PBEsol gives CrTa4VB6 (P2/m, no. 10) an elastic-constant Debye temperature TD of 572.9 K. r2SCAN predicts that RhCu7 (P-6m2) (at 10 GPa) has a volume of 12.3 Å^3/atom. HISS gives ZrCoSi (Pnma, no. 62) (-1.5% biaxial strain in the (100) plane) a calculated bandgap energy of 0.00 eV. PBEsol+DMFT gives MnAg5 (Cmmm) a long-time d-shell moment in the paramagnet (maximum over sites) of 3.878 μB and a largest instantaneous d-shell moment m_inst of 3.936 μB. rSCAN predicts that Mg2TiO4 (Imma, no. 74) has a calculated smallest direct gap of 3.902 eV. PBEsol gives RhPd8 (I4/mmm) (+2.25% biaxial strain in the (001) plane) a DOS near EF (about ±0.2 eV) of 2.149 states/eV per atom, an energy relative to the unstrained structure of 6.974 meV/atom and an average in-plane stress (tensile positive) of 3.305 GPa. EAM (force field) gives Ta3Pd (Cmmm, no. 65) (remark: doubtful: it relaxed to a cell whose proportions differ from the given one's by over 8%) a volume of 17.6 Å^3/atom. BLYP gives VMoB2 (Cc, no. 9) (remark: doubtful: it includes the strain energy of another functional's geometry) a formation energy from the elements of -0.53 eV per atom. BEEF-vdW predicts that rock-salt ZnS (Fm-3m, no. 225) (-2.4% biaxial strain in the (001) plane) has a reflectance at 589 nm of 30.90 %, a 589 nm refractive index of 3.503, an imaginary part of the refractive index at 589 nm of 0.030, a 193 nm refractive index of 1.591 and an imaginary part of the refractive index at 193 nm of 2.274. As measured, unstrained ZnS (phase not stated) has a refractive index of 2.35 (visible to near-IR). optB88-vdW+SOC gives Cr2Ru3Ga (P4/mmm, no. 123) a net spin moment of 0.52 μB/atom. r2SCAN gives Mg3Zn3S4Se2 (P3m1, no. 156) (+1% uniaxial strain along [1-100]) a volume of 22.2 Å^3/atom. optPBE-vdW predicts that TiW2CrN4 (P3m1, no. 156) (-1.2% biaxial strain in the (0001) plane) has a DOS near EF (about ±0.4 eV) of 0.524 states/eV per atom. HSE06+D3(BJ) gives Cu2HfTe3 (P2_1/m, no. 11) a calculated bandgap energy of 0.31 eV. HSE06 predicts that RuNi2Pt2Pd (P4/mmm, no. 123) (-1% biaxial strain in the (001) plane) has a DOS near EF (about ±0.2 eV) of 0.487 states/eV per atom, a near-EF spin polarization of -16.27 % and a maximum atom-resolved spin moment of 1.230 μB. PET-OMat-S (machine-learned potential) gives SrAu2ZnSn (F222) (F222 order) a formation energy from the elements of -0.52 eV per atom. SOGGA11 gives HfMnIrRh (F-43m, no. 216) a lowest zone-center optical phonon frequency (negative if imaginary) of 134.5 1/cm. r2SCAN gives Rb2TlBr3 (Immm, no. 71) a lowest zone-center optical phonon frequency (negative if imaginary) of 30.27 1/cm. r2SCAN predicts that CsInSe3 (Cc) has a volume of 36.7 Å^3/atom. rVV10 gives C8H12N4 (P-1, no. 2) a lowest zone-center optical phonon frequency (negative if imaginary) of 70.02 1/cm. r2SCAN gives SrCa5Te6 (C2/m) (remark: doubtful) an effective mass of electrons of 0.36 m_0. r2SCAN predicts that Ni2Pd4Ge3 (Amm2, no. 38) has a volume of 14.1 Å^3/atom. MS-PBEl gives MgCdCo2Ni2In2 (P-4m2) (at 4 GPa) a net spin moment of 0.33 μB/atom. r2SCAN predicts that Li2CaMgI6 (R3, no. 146) has a polycrystalline shear modulus in the Voigt-Reuss-Hill approximation of 10.91 GPa, an E_Hill of 28.01 GPa, an elastic stiffness coefficient c11 of 34.99 GPa, an elastic stiffness coefficient c12 of 13.73 GPa and an elastic stiffness coefficient c13 of 14.60 GPa. SCAN predicts that an atomically thin sheet of WMoO6 (remark: doubtful) has an ionization potential of 9.12 eV. r2SCAN+D3(BJ) predicts that LuBiO4 (P2_1/c, no. 14) (remark: doubtful) has a direction-averaged optical dielectric constant of 5.663 and a long-wavelength refractive index n∞ averaged over polarisation directions of 2.380. revM06 gives C2H5NO2 (P2_1, no. 4) (at 4 GPa) a calculated bandgap energy of 9.08 eV. HSE06 gives NbMo2SiC4 (P3m1, no. 156) (P3m1 order with 40% unlike pairs) (remark: doubtful: it includes the strain energy of another functional's geometry) an energy relative to the P3m1 ordering with 20% unlike pairs of 23.09 meV/atom. PBEsol predicts that CdMgS2 (I-42d, no. 122) has a volume of 23.6 Å^3/atom. PET-OMat-S (machine-learned potential) gives IrNi3Ag6Al2 (P3m1) an elastic stiffness coefficient c11 of 197.7 GPa, an elastic stiffness coefficient c12 of 113.9 GPa, an elastic stiffness coefficient c13 of 86.38 GPa, an elastic stiffness coefficient c33 of 102.9 GPa and an elastic stiffness coefficient c44 of 9.59 GPa. r2SCAN predicts that BaSr2MgTe4 (P2/m, no. 10) has a lowest zone-center optical phonon frequency (negative if imaginary) of 34.76 1/cm. N12 predicts that InFeTa2O8 (Cm, no. 8) (remark: doubtful: it includes the strain energy of another functional's geometry) has a formation energy from the elements of -2.16 eV per atom. PBEsol predicts that Au2Ag2Ga (P4/mbm) (-3% uniaxial strain along [110]) (remark: doubtful) has an energy relative to the unstrained structure of 5.108 meV/atom.